Computed values

Calculations on the neutral Se_Mg defect in MgCdZnSe3 (space group Cm) (36-atom supercell, referenced to the pure elements) with PBEsol yield a defect formation enthalpy ΔH_f of 3.85 eV.

With r2SCAN, we obtain for the neutral Sb_Ga defect in Ga2AlPSb2 (space group I-4m2) (30-atom supercell, referenced to the pure elements) a defect formation enthalpy ΔH_f of 1.67 eV.

Calculations on the neutral Hf_i defect in ordered Hf2BiAs0.5P0.5 (space group P-3m1) (32-atom supercell, referenced to the pure elements) with PBEsol yield a defect formation enthalpy ΔH_f of 4.05 eV.

With HSE06, we obtain for the neutral Rb_i defect in Rb2CdSn (space group Cmcm) (32-atom supercell, referenced to the pure elements) (remark: doubtful: it includes the strain energy of another functional's geometry) a defect formation enthalpy ΔH_f of 1.33 eV.

Calculations on a neutral Se vacancy (site 4 of 4) in NaCr5Se8 (space group C2/m) (28-atom cell, from the pure elements) with r2SCAN yield a defect formation enthalpy ΔH_f of 2.24 eV.

Calculations on a neutral Nb vacancy (site 1 of 2) in TiNbN2 (space group P2/m) (24-atom cell, from the pure elements) with r2SCAN yield a defect formation enthalpy ΔH_f of 1.11 eV.

Calculations on the neutral V_Mo defect in Mo4Cr5 (space group I4/mmm) (Mo-rich case, periodic cell with 27 atoms) with SG4 (remark: doubtful: it includes the strain energy of another functional's geometry) yield a defect formation enthalpy ΔH_f of 3.15 eV.

With r2SCAN, we obtain for a neutral Sn-on-Se antisite (next to 3 Ca, 1 Mn and 2 Sn) in Ca2MnSnSe4 (space group P2/m) (32-atom cell, from the pure elements) a defect formation enthalpy ΔH_f of 3.90 eV.

Calculations on the neutral Pd_i defect in CaYPd5Si2 (space group P4/mmm) (36-atom supercell, referenced to the pure elements) with r2SCAN yield a defect formation enthalpy ΔH_f of 1.71 eV.

Calculations on the neutral V_Ni defect (site 4 of 5) in PtPd2Ni5 (space group Pmm2) (32-atom supercell, referenced to the pure elements) with PBEsol yield a defect formation enthalpy ΔH_f of 1.21 eV.

With PET-OMat-S (machine-learned potential), we obtain for the neutral V_Si defect (next to 2 Hf, 6 Ni and 1 Ti) in Hf2TiNi4Si4 (space group Immm) (33-atom supercell, referenced to the pure elements) a defect formation enthalpy ΔH_f of 3.05 eV.

With PET-OMat-S (machine-learned potential), we obtain for the neutral Pd_Co defect (site 1 of 2) in Fe6Co4PdNi (space group P2/m) (24-atom supercell, referenced to the pure elements) a defect formation enthalpy ΔH_f of 0.39 eV.

Calculations on the neutral V_Si defect (site 9 of 12) in GeSi12C3 (space group P1) (32-atom supercell, referenced to the pure elements) with HSE06 (remark: doubtful: it includes the strain energy of another functional's geometry) yield a defect formation enthalpy ΔH_f of 1.17 eV.

Calculations on a neutral C vacancy (next to 6 Nb) in HfNbInC (space group P-3m1) (32-atom cell, from the pure elements) with r2SCAN yield a defect formation enthalpy ΔH_f of 3.22 eV.

Calculations on the neutral Mn_Ni defect in MnFe4CoNi2 (space group P2/m) (32-atom supercell, referenced to the pure elements) with vdW-DF2 (remark: doubtful: it includes the strain energy of another functional's geometry) yield a defect formation enthalpy ΔH_f of -0.04 eV.

Calculations on the neutral V_Cd defect (site 3 of 3) in ordered Cd0.75Zn0.25Se0.5Te0.5 (space group Pmm2) (32-atom supercell, referenced to the pure elements) with SevenNet-0+D3(BJ) (machine-learned potential) yield a defect formation enthalpy ΔH_f of 1.54 eV.

Calculations on the neutral H_i defect in AgAl7 (space group R-3m) (Ag-rich case, periodic cell with 32 atoms) with SevenNet-0 (machine-learned potential) yield a defect formation enthalpy ΔH_f of 0.77 eV.

Calculations on a neutral In-on-Na antisite (site 1 of 2) in Na2InBiI6 (space group R3) (40-atom cell, from the pure elements) with PBEsol yield a defect formation enthalpy ΔH_f of 1.88 eV.

Calculations on the neutral V_Pt defect in a sheet of AcPtI (24-atom supercell, referenced to the pure elements) with PBEsol yield a defect formation enthalpy ΔH_f of 1.29 eV.

With MACE-MPA-0 (machine-learned potential), we obtain for the neutral Sn_Au defect in AuCu4Sn3 (space group Pmm2) (32-atom supercell, referenced to the pure elements) a defect formation enthalpy ΔH_f of -0.32 eV.

Calculations on the neutral Nb_Ti defect (site 1 of 2) in Nb2Ti3C5 (space group C2/m) (30-atom supercell, referenced to the pure elements) with r2SCAN+SOC (remark: doubtful: it includes the strain energy of another functional's geometry) yield a defect formation enthalpy ΔH_f of 0.75 eV.

With r2SCAN, we obtain for the neutral Y_Sc defect (site 1 of 2) in Y2Sc4AlN7 (space group R-3m) (42-atom supercell, referenced to the pure elements) a defect formation enthalpy ΔH_f of 0.89 eV.

With MS-B86bl, we obtain for the neutral V_Nb defect in ordered Ta0.5Nb0.5Ru2Rh (space group Pmm2) (32-atom supercell, referenced to the pure elements) (remark: doubtful: it includes the strain energy of another functional's geometry) a defect formation enthalpy ΔH_f of 5.03 eV.

Calculations on a neutral Lu-on-La antisite (site 2 of 2) in La2YLuO6 (space group R3) (30-atom cell, from the pure elements) with HSE06 yield a defect formation enthalpy ΔH_f of -0.34 eV.